MgCd3S3Se (#160) by DFT (PBE) -> ρ 4.254 g cm⁻³, mean NN distance 2.545 Å, lattice parameter a 4.203 Å, c-axis lattice parameter 41.08 Å, Cd-site bond length averaged over the 4 nearest neighbours 2.597 Å
GeCrTe3, freestanding sheet by revPBE -> ionisation energy 5.0 eV
K2NbCl3Br3 (#160) by DFT (PBE) -> near-Fermi-level density of states (DOS, window half-width ≈ 0.2 eV) 0.920 states/eV per atom
Nb3W2Mo2 (#42), +2.25% biaxial strain in the (001) plane by DFT (PBEsol) -> near-Fermi-level density of states (DOS, window half-width ≈ 0.2 eV) 0.641 states/eV per atom, strain energy 15.66 meV atom⁻¹, avg. in-plane stress (+ = tension) 7.153 GPa
InGa3B2N6 (#156) by optB88-vdW -> E_f -0.5 eV atom⁻¹
ordered Si0.5Ge0.25Sn0.25 (#160) by rVV10 -> softest optical mode frequency at q = 0 (negative if unstable) 60.48 cm^-1
Sc2AlSb3 (#187) by PET-OMat-S (machine-learned potential) -> softest optical mode frequency at q = 0 (negative if unstable) 51.43 cm^-1
Zr3Se4S2, freestanding sheet by DFT (r2SCAN) -> E_vac − E_CBM 5.2 eV
Cs2TlGaBr3F3 (#160), on the lattice of Cs2TlGaCl3F3 by HSE06@PBE -> calculated bandgap energy 1.6 eV
Pt3NiSi4 (Pm) by PET-OMat-S (machine-learned potential) -> Voigt–Reuss–Hill shear modulus 64.27 GPa, Young's modulus (Voigt–Reuss–Hill average) 171.3 GPa
CsPbCl3 (R3m), +1% biaxial strain in the (0001) plane by GW (G₀W₀@PBE) -> calculated bandgap energy 3.2 eV
CdSSe4 (#31), +1.6% uniaxial strain along [100] by HSE06@PBE -> calculated minimum vertical band gap 1.345 eV